uncovered, distorted (100) face of TaN in its cubic phase, surface Ta atom (bonded to 5 N, and to Cl of the adsorbate; 0.5 Å below the adsorbate-free surface's top heavy atom; one of 3 alike) beside reacted PCl3 (split into P (on N and Ta) and 3 × Cl (on Ta)), adsorbed at an areal density of 0.65/nm² by r2SCAN+rVV10 (remark: the thin slab distorts; the surface is metastable, as it has a lower form; other products may be lower) → d_min(Ta–N) 2.17 Å, maximum bond distance r_max(Ta–N) 2.31 Å, bond length between surface Ta and adsorbate Cl 2.35 Å